First-principles data

| crystal | symmetry | system | theory | remark | ΔEf [eV] |
|---|---|---|---|---|---|
| In2CdSe4 | I-42m | neutral cadmium vacancy (V_Cd), 28-site supercell, all Δμ = 0 relative to the elemental phases | AM05 | doubtful: it includes the strain energy of another functional's geometry | 2.57 |
| Sn4CuAg3La2 | P-4m2 | neutral tin antisite on the silver site (Sn_Ag) (4-fold site), 30-site supercell, all Δμ = 0 relative to the elemental phases | DFT-r2SCAN | doubtful | 0.76 |
| PtRh2Zr5 | Fmmm | neutral rhodium vacancy (V_Rh), 32-site supercell, all Δμ = 0 relative to the elemental phases | DFT-r2SCAN | - | 2.05 |
| InRh8Ca3 | Cm | neutral calcium antisite on the rhodium site (Ca_Rh) (site 4 of 4), 36-site supercell, all Δμ = 0 relative to the elemental phases | rev-vdW-DF2 | doubtful: it includes the strain energy of another functional's geometry | 1.22 |